| compound | symmetry | system | functional | remark | calculated maximum gap around the Fermi energy [eV] | calculated energy of the lowest unoccupied state relative to the highest occupied state [eV] | net magnetic moment of the simulation cell (spin only) [Bohr magnetons] | maximum local spin moment [Bohr magnetons] |
|---|---|---|---|---|---|---|---|---|
| Mo3 Se5 Te3 W1 | #6 | W_Te⁰ defect (site 3 of 3), supercell size: 24 atoms | HSE03 | doubtful: the moment doesn't fit the electron count, so bands are partly filled on this k-mesh | 0.263 | 0.000 | 1.512 | 0.874 |